Compound & Case & Theory & Remark & Initial-state Ga 1s binding energy relative to the average for gallium in the defect-free film [eV] & Initial-state contribution to the Ga 1s binding energy shift, referenced to the same atom with no defect present [eV] \\
\hline
amorphous indium gallium oxide with an atomic In:Ga ratio of 3:1 & Ga atom (bonded to 4 O; 3.90 Å from the defect) at an O vacancy holding one H (charge +1; as H on metal; the missing O was bonded to 3 In and 1 Ga; nearest metals In at 2.1 Å, Ga at 2.2 Å, In at 2.2 Å, In at 2.5 Å and In at 3.4 Å) & r²SCAN & not checked against measurements; a learned potential made the glass; without the cell's charged background, about 0.2 eV higher per unit of positive charge; with the core hole its sign may differ & 0.04 & 0.10 \\